First-principles data

formula & case & functional & remark & result \\
\hline
amorphous Si3N4 with surface densities of 4.3 NH2 and 4.3 NH per nm² & reaction Mo(MeCp)(CO)2(NO) → Mo(MeCp)(CO)(NO)* + CO (Mo(MeCp)(CO)2(NO) = dicarbonyl(methylcyclopentadienyl)(nitrosyl)molybdenum) at a full inhibitor layer of acetic acid (bound by AcOH + NH2* → C2H3O2* + NH3; 4.3 per nm²), less one molecule per cell,, 1.16 nm² surface unit cell & ωB97M-V//r2SCAN+rVV10 & not checked against measurements; its edge-sharing tetrahedra may be unusually reactive; one patch of a glass that a learned potential made; the slab has a lower form & apparent barrier (transition state vs. separated reactants) 0.75 eV; energy barrier with respect to the adsorbed state 1.73 eV; change in transition-state energy due to the inhibitor (inhibited − uninhibited, most favorable site on each) 0.56 eV; reaction energy before product desorption, relative to the separated reactants 0.01 eV; energy of the separated products relative to the separated reactants 0.18 eV \\
a-Al2O3 slab with 7.2 surface OH per nm² & reaction O-[C2H6ClSi]* + MoCl5 → O-MoCl4* + [C2H6ClSi]Cl at a full inhibitor layer of dichlorodimethylsilane (bound by SiMe2Cl2 + H* → SiC2H6Cl* + HCl; 3.6 per nm²), less one molecule per cell,, 1.11 nm² surface unit cell & optB88-vdW//r2SCAN+rVV10 & not checked against measurements; an unconfirmed saddle; one patch of a glass that a learned potential made; the slab has a lower form & apparent barrier (transition state vs. separated reactants) 0.58 eV; energy barrier with respect to the adsorbed state 1.46 eV \\
a-SiO2 slab with 4.1 surface OH per nm² & reaction [C6H4N3]* + Mo(CO)6 → [C6H4N3]Mo(CO)5* + CO at a full inhibitor layer of benzotriazole (bound by benzotriazole + OH* → C6H4N3* + H2O; 2.1 per nm²), 1.45 nm² surface unit cell & r2SCAN+rVV10 & not checked against measurements; an unconfirmed saddle; one patch of a glass that a learned potential made; the slab has a lower form & apparent barrier (transition state vs. separated reactants) 0.86 eV; energy barrier with respect to the adsorbed state 1.55 eV \\
bare Ru(0001) slab & reaction [CH3S]* + HfCp(NMe2)3 → NMe2* + [CH3S]Hf(C5H5)(NMe2)2 (HfCp(NMe2)3 = (cyclopentadienyl)tris(dimethylamido)hafnium) at a full inhibitor layer of methanethiol (bound by MeSH → CH3S* + ½ H2; 6.3 per nm²), less one molecule per cell,, 1.57 nm² surface unit cell & rev-vdW-DF2//r2SCAN+rVV10 & not checked against measurements; an unconfirmed saddle & apparent barrier (transition state vs. separated reactants) 1.77 eV; energy barrier with respect to the adsorbed state 2.37 eV \\